We ran rev-vdW-DF2 on the band of the O-H stretch of hydrogen-bonded OH bonded to three Al (3 modes per cell) at the reacting site before the step O-H* + SiMe3(NMe2) → O-SiMe3* + HNMe2 on hydroxylated α-Al2O3(1-102) slab bearing 4.1 terminal and 4.1 bridged OH per square nanometer of surface (supercell cross-section 1.2 nm²) and found that its mean length of the stretching bonds is 1.030 Å.
We ran rev-vdW-DF2 on the band of the Si-O stretch of OH bonded to Si (3 modes per cell) at the reacting site after the step O-HfCl3* + N2H4 → O-HfCl2(NHNH2)* + HCl (earlier: HfCl4 binds at O-H and loses Cl as HCl) on low-cristobalite SiO2(101) (single-silanol coverage: 4.9 nm⁻²) (supercell cross-section 1.6 nm²) (remark: the product may have lower forms) and found that its mean length of the stretching bonds is 1.632 Å.
We ran DFT (PBEsol) on the band of the Si-N stretch of NH2 bonded to Si (2 modes per cell) at the reacting site before the step N-H* + SiMe3Cl → N-SiMe2Cl* + CH4 on β-Si3N4(0001) covered with NH2 (6.0 nm⁻²) and NH (6.0 nm⁻²) (supercell cross-section 1.5 nm²) and found that its mean length of the stretching bonds is 1.732 Å.
We ran r2SCAN+rVV10 on the band of the Ga-O stretch of OH bonded to Ga (the lower in wavenumber of 2 such; one mode per cell) at the reacting site after the step O-H* + O-AlMe2* → (O)2AlMe* + CH4 (earlier: AlMe3 monomer binds at O-H and loses Me as CH4) on amorphous InGaZnO4 surface carrying 6.9 × 10¹⁴ OH/cm² (supercell cross-section 1.2 nm²) (remark: one small patch, and a learned potential made the glass; the product may have lower forms) and found that its mean length of the stretching bonds is 1.821 Å.
We ran DFT (PBEsol) on the band of the antisymmetric C-H stretch of CH2 bonded to two C (mixed with the antisymmetric C-H stretch of CH2 bonded to C and Si; one mode per cell) at the reacting site after the step O-H* + Si(nPr)Cl3 → O-Si(nPr)Cl2* + HCl on hydroxylated m-HfO2(-111) with 2.3 terminal and 2.3 bridging OH groups per nm² (supercell cross-section 1.3 nm²) (remark: the product may have lower forms) and found that its mean length of the stretching bonds is 1.106 Å.
We ran DFT (PBEsol) on the band of the antisymmetric N-H stretch of NH2 bonded to Mo and N (one mode per cell) at the reacting site after the step N2H4 → NHNH2* + H* (N2H4 dissociates at a bond to H) on clean Mo(110) surface (supercell cross-section 1.1 nm²) (remark: the product may have lower forms) and found that its mean length of the stretching bonds is 1.031 Å.
We ran DFT (PBEsol) on the band of the antisymmetric Si-Cl stretch of Cl bonded to Si (one mode per cell) at the reacting site after the step SiHCl3(g) → SiHCl2* + Cl* (at two bonded surface atoms (bare Ge and bare Ge)) on Si(110) surface with all other sites capped by H (supercell cross-section 1.3 nm²) (remark: the product may have lower forms) and found that its mean length of the stretching bonds is 2.057 Å.
When the band of the C-C stretch of CH bonded to two C and Ru (the lower in wavenumber of 2 such; one mode per cell) at the reacting site after the step RuCp2 → Ru(C5H5)* + C5H5* on clean W(110) surface (supercell cross-section 1.1 nm²) is calculated with r2SCAN+rVV10 (remark: the product may have lower forms), the mean length of the stretching bonds is 1.423 Å and the Cartesian force constant between the bond's two atoms (along the bond) is 28.0 eV/Å².
When the band of the antisymmetric C-H stretch of CH2 bonded to C and Ir (one mode per cell) at the reacting site after the step ZnEt* → Zn* + Et* (earlier: ZnEt2 dissociates at its bond to Et) on clean Ir(111) surface (supercell cross-section 1.0 nm²) is calculated with rev-vdW-DF2 (remark: the product may have lower forms), the mean length of the stretching bonds is 1.103 Å.
When the band of the Al-O stretch of OH bonded to Al (2 modes per cell) at the reacting site after the step O-H* + HfCl4 → O-HfCl3* + HCl on AlN(10-10) passivated with one OH group on every outermost Al and one H atom on every outermost N (supercell cross-section 0.9 nm²) is calculated with rev-vdW-DF2 (remark: the product may have lower forms), the mean length of the stretching bonds is 1.738 Å.
When the band of the antisymmetric C-H stretch of CH3 bonded to N (the 2nd highest in wavenumber of 3 such; 3 modes per cell) at the reacting site after the step Si-H* + Hf(NMe2)4 → Si-Hf(NMe2)3* + HNMe2 on H-terminated 4H-SiC(0001) (one H per surface Si atom) (supercell cross-section 1.0 nm²) is calculated with r2SCAN+rVV10 (remark: the product may have lower forms), the mean length of the stretching bonds is 1.094 Å and the Cartesian force constant between the bond's two atoms (along the bond) is 29.2 eV/Å².
When the band of the C-H stretch of CH3 bonded to N (the higher in wavenumber of 2 such; 2 modes per cell) at the reacting site before the step SiMe3* → SiMe2* + Me* (earlier: SiMe3(NMe2) dissociates at its bond to NMe2) on clean Ru(0001) surface (supercell cross-section 1.0 nm²) is calculated with rev-vdW-DF2, the mean length of the stretching bonds is 1.109 Å.